Computed values

HISS run on interstitial O near the SiO2/Al0.25Ga0.75N interfaces on both polar faces, 0.3 Å into the amorphous SiO2 from interface 2, the N face, (000-1), of Al0.25Ga0.75N against SiO2, bonded to 1 Ga + 1 O + 1 Si at charge +2, bonded to 1 Ga + 1 Si at charge -2 (remark: one site in one model; a metastable level in HSE06; the defect moves or rebonds away from this site; its depth differs with its charge; the same calculation in HSE06 missed its lab check) finished: transition level above valence band of Al0.25Ga0.75N (0/-1) = 3.39 eV